Within r2SCAN+rVV10, a single Mn adatom on Cu(110) is found to have a dTS(ad–Cu), shortest, lowest-barrier hop of 2.38 angstrom, an elevation above the unadsorbed surface's outermost atom at the activated state of the easiest hop of 1.25 angstrom, a q_Bader(TS), lowest-barrier hop of 0.61 e and a size of the adatom's Hirshfeld spin moment at the activated state of the easiest hop of 4.68 μB.
a single Co adatom on Ta(110) with Cu in a quarter of its top layer was studied in r2SCAN+rVV10 (remark: the adatom is metastable, as it's lower once it enters or rearranges the surface; functionals disagree on its spin; the added element's arrangement is assumed), where its nearest-neighbor Cu distance at the lowest-energy site equals 2.37 angstrom, its zad − z_top(clean) at the lowest-energy site equals 1.36 angstrom, its net atomic charge from Bader analysis at the most stable site equals -0.48 e and its absolute Hirshfeld spin moment of the adatom at its most stable site equals 1.70 μB.